Simulation summary

When UAcSr2S6 (P2_1/c) is calculated with r2SCAN+rVV10, the mean Bader basin volume (Sr) is 19.7 Å³, the mean Bader basin volume (Ac) is 24.4 Å³, the mean Bader basin volume (U) is 18.2 Å³ and the mean Bader basin volume (S) is 32.5 Å³. When Ca2NbMoO6 (C2/m) is calculated with r2SCAN+U, the quadrupole coupling size (Nb) is 10.8 MHz, the highest NQR line (Nb) is 1.79 MHz, the field gradient Vzz (Mo) is -2.04 ×10²¹ V/m², the field gradient's asymmetry (Mo) is 0.51, the quadrupole coupling size (Mo) is 1.08 MHz and the highest NQR line (Mo) is 0.311 MHz. When GdBa4SbO8 (Cmmm) is calculated with DFT-r2SCAN, the Curie Weiss temperature is -0.25 K. We ran DFT-r2SCAN on Ni15Co2Y2 (R-3m) and found that its mean Bader basin volume (Y) is 13.9 Å³, its mean Bader basin volume (Co) is 11.4 Å³ and its mean Bader basin volume (Ni) is 12.2 Å³. When Ni6ScAs4 (P-6m2) is calculated with DFT-r2SCAN, the formation energy is -0.46 eV/atom. We ran r2SCAN+rVV10 on ScAcCs2Te4 (P2/m) and found that its mean Bader basin volume (Cs) is 41.0 Å³, its mean Bader basin volume (Sc) is 12.8 Å³, its mean Bader basin volume (Ac) is 27.2 Å³ and its mean Bader basin volume (Te) is 50.8 Å³. We ran r2SCAN shifted to the HSE06 gap on Cr5KSe8 (C2/m) and found that its calculated onset above band gap is 0.30 eV, its onset of direct absorption at 10 per μm is 1.40 eV, its direct absorption at 589 nm is 29 per μm and its efficiency of an ideal solar cell 0.5 μm thick by direct absorption is 22.3 %. When Ir2TaScSb2 (Pmn2_1) is calculated with DFT-r2SCAN, the electrons per atom (filled shells, Sc 3d) is 1.9, the band centre from the valence band top (filled shells, Sc 3d) is -2.17 eV, the electrons per atom (filled shells, Ta 5d) is 3.9, the band centre from the valence band top (filled shells, Ta 5d) is -2.95 eV, the electrons per atom (filled shells, Ir 5d) is 8.1 and the band centre from the valence band top (filled shells, Ir 5d) is -3.33 eV.